Ru(0001) with a quarter monolayer of atomic oxygen adsorbed at hcp hollows in a (2×2) arrangement, surface Ru atom (bonded to 9 Ru, and to I of the adsorbate; 1.2 Å below the adsorbate-free surface's top heavy atom; one of 2 alike) beside intact adsorbed HfI4, surface concentration Γ = 0.99 nm⁻²; RPBE ΔSCF on r²SCAN+rVV10 geometries (remark: its lab check passed, but had no case like this; partly dissociated, with a bond stretched by over 18%; a bond of the surface opens); binding energy E_b of the ruthenium 3d5/2 level with respect to the Fermi energy after calibration to one experimental line 279.60 eV; Ru 3d5/2 BE shift from the substrate signal -0.40 eV